First-principles data

ZnTiSiO$_5$ [Cc, no. 9] by HSE06 => unit-cell edge length a 7.117 Å, unit-cell parameter b 8.084 Å, unit-cell parameter c 7.275 Å
Hf$_4$Zr$_3$TiO$_4$ [Cm, no. 8] by vdW-DF-cx (remark: doubtful: it includes the strain energy of another functional's geometry) => mixing enthalpy with respect to P2/m HfTiO and P2/m HfZrO 9.489 meV/atom